crystal; symmetry; functional; result
monoclinic Zr₂Sc₄Ge₃C₃; C2/c; r²SCAN; "mean Sc Bader volume 10.6 Å3; mean Zr Bader volume 13.6 Å3; mean Ge Bader volume 27.0 Å3; mean C Bader volume 16.8 Å3"
BaAgCmSe3; Cmcm; r²SCAN+rVV10; "mean Ag Bader volume 20.2 Å3; mean Ba Bader volume 27.0 Å3; ⟨V_Bader⟩(Cm) 20.2 Å3; mean Se Bader volume 32.2 Å3"
monoclinic Ga₄Au₂Sr₃; C2/m; r²SCAN; "mean Sr Bader volume 19.8 Å3; mean Au Bader volume 32.8 Å3; mean Ga Bader volume 25.9 Å3"
monoclinic Zn₄Pd₃Sc₂; C2/m; r²SCAN; "mean Sc Bader volume 10.4 Å3; mean Pd Bader volume 19.7 Å3; mean Zn Bader volume 15.0 Å3"
monoclinic KAsSe₂; Cc; r²SCAN+rVV10; "mean K Bader volume 21.4 Å3; mean As Bader volume 25.7 Å3; mean Se Bader volume 36.9 Å3"
CaSc2Pd9; R-3m; r²SCAN; "mean Ca Bader volume 13.6 Å3; mean Sc Bader volume 11.9 Å3; mean Pd Bader volume 19.2 Å3"
hexagonal chromium gallium carbide (Cr₂GaC); P6₃/mmc; r²SCAN; "mean Cr Bader volume 9.8 Å3; mean Ga Bader volume 17.8 Å3; mean C Bader volume 10.1 Å3"
monoclinic MoTlLiCl₆; C2; r²SCAN+U+rVV10; "mean Li Bader volume 3.5 Å3; mean Tl Bader volume 31.8 Å3; mean Mo Bader volume 12.5 Å3; mean Cl Bader volume 31.2 Å3"
tetragonal Mn₂CaF₆; P4₂/mnm; r²SCAN+U; "mean Ca Bader volume 11.7 Å3; mean Mn Bader volume 10.3 Å3; mean F Bader volume 15.7 Å3"
orthorhombic Sn₂AlLa₂; Immm; r²SCAN; "mean La Bader volume 25.9 Å3; mean Al Bader volume 23.0 Å3; mean Sn Bader volume 34.8 Å3"
Ba3CeMgS6; R-3c; r²SCAN+rVV10; "mean Ba Bader volume 26.2 Å3; mean Ce Bader volume 19.5 Å3; mean Mg Bader volume 5.6 Å3; mean S Bader volume 30.7 Å3"
orthorhombic Ga₃Ir₂Ni₃; Cmmm; r²SCAN; "mean Ni Bader volume 11.3 Å3; mean Ir Bader volume 17.9 Å3; mean Ga Bader volume 10.6 Å3"
rhombohedral SnInSbSe; R3m; r²SCAN+rVV10; "mean In Bader volume 25.4 Å3; mean Sn Bader volume 28.4 Å3; mean Sb Bader volume 38.8 Å3; mean Se Bader volume 33.6 Å3"
hexagonal GaIr₃Hf₃Ge₂; P6̄2m; r²SCAN; "mean Hf Bader volume 13.3 Å3; mean Ir Bader volume 20.8 Å3; mean Ga Bader volume 11.9 Å3; mean Ge Bader volume 16.5 Å3"
LaEuTe2; R-3m; r²SCAN+rVV10; "mean La Bader volume 24.8 Å3; mean Eu Bader volume 21.7 Å3; mean Te Bader volume 44.3 Å3"
PS2; P21; r²SCAN+rVV10; "mean P Bader volume 17.2 Å3; mean S Bader volume 24.8 Å3"
tetragonal UK₂GeO₆; P4₂/m; r²SCAN; "mean K Bader volume 19.6 Å3; mean U Bader volume 14.8 Å3; mean Ge Bader volume 8.4 Å3; mean O Bader volume 16.7 Å3"
tetragonal RuPd₂O₆; P4₂/mnm; r²SCAN; "mean Pd Bader volume 11.0 Å3; mean Ru Bader volume 10.3 Å3; mean O Bader volume 10.6 Å3"
orthorhombic Rh₂MnAs; Immm; r²SCAN; "mean Mn Bader volume 10.2 Å3; mean Rh Bader volume 15.8 Å3; mean As Bader volume 14.7 Å3"
triclinic C₁₀H₁₁ClO₂; P1̄; r²SCAN+rVV10; "mean C Bader volume 9.3 Å3; mean H Bader volume 6.0 Å3; mean O Bader volume 15.2 Å3; mean Cl Bader volume 30.6 Å3"
orthorhombic In₄Pd₂MgLa; Amm2; r²SCAN; "mean La Bader volume 22.9 Å3; mean Mg Bader volume 8.6 Å3; mean Pd Bader volume 24.7 Å3; mean In Bader volume 24.6 Å3"
trigonal SnScCsF₆; P3; r²SCAN; "mean Cs Bader volume 36.9 Å3; mean Sc Bader volume 8.3 Å3; mean Sn Bader volume 23.7 Å3; mean F Bader volume 16.7 Å3"
orthorhombic ScCm₂TaO₇; Imma; r²SCAN; "mean Sc Bader volume 8.5 Å3; ⟨V_Bader⟩(Cm) 17.0 Å3; mean Ta Bader volume 8.9 Å3; mean O Bader volume 13.5 Å3"
monoclinic Al₂Ni₄La₃; C2/m; r²SCAN; "mean La Bader volume 23.4 Å3; mean Ni Bader volume 20.3 Å3; mean Al Bader volume 13.7 Å3"
tetragonal Ga₉ZnZr₂; P4/mmm; r²SCAN; "mean Zr Bader volume 15.0 Å3; mean Zn Bader volume 14.8 Å3; mean Ga Bader volume 17.8 Å3"
monoclinic MnCoSe₄; P2/m; r²SCAN+rVV10; "mean Co Bader volume 10.2 Å3; mean Mn Bader volume 10.1 Å3; mean Se Bader volume 23.8 Å3"
monoclinic PrSr₂SbO₆; P2₁/c; r²SCAN; "mean Sr Bader volume 17.0 Å3; mean Pr Bader volume 16.8 Å3; mean Sb Bader volume 9.0 Å3; mean O Bader volume 15.0 Å3"
Pb3S2Cl2; C2/m; r²SCAN+rVV10; "mean Pb Bader volume 27.0 Å3; mean S Bader volume 33.5 Å3; mean Cl Bader volume 30.5 Å3"
trigonal Au₂K₃CsH₆; P3̄m1; r²SCAN; "mean Cs Bader volume 42.2 Å3; mean K Bader volume 23.2 Å3; mean Au Bader volume 39.5 Å3; mean H Bader volume 11.9 Å3"
orthorhombic Al₃Cu₂PdZrSc₂; Amm2; r²SCAN; "mean Sc Bader volume 11.5 Å3; mean Zr Bader volume 15.8 Å3; mean Pd Bader volume 29.9 Å3; mean Cu Bader volume 24.2 Å3; mean Al Bader volume 11.8 Å3"
monoclinic WAgCsS₄; P2₁/m; r²SCAN+rVV10; "mean Cs Bader volume 37.0 Å3; mean Ag Bader volume 21.1 Å3; mean W Bader volume 14.6 Å3; mean S Bader volume 31.0 Å3"
orthorhombic ScNaCs₂P₂; Ibam; r²SCAN+rVV10; "mean Cs Bader volume 38.7 Å3; mean Na Bader volume 9.9 Å3; mean Sc Bader volume 12.2 Å3; mean P Bader volume 42.4 Å3"